First-principles data

HSE06 hybrid DFT predicts that a complex of S substituting for O and Ta substituting for Hf (S_O–Ta_Hf) in baddeleyite-type hafnia (charge 0, spin 1/2, on the O site with 3 Hf at a mean 2.08 Å, about C1 symmetry, nucleus: Hf with 7 O at 2.04 to 2.23 Å, 3.49 Å from the atom with the most spin) (remark: hardly checked against measurements for such a metal; the isotropic part lacks core polarization) has a ¹⁷⁷Hf principal hyperfine coupling constant (smallest in magnitude) of 12.6 MHz, a ¹⁷⁷Hf A-tensor eigenvalue of intermediate magnitude of 13.6 MHz and a hafnium-177 hyperfine interaction tensor eigenvalue farthest from zero of 14.3 MHz.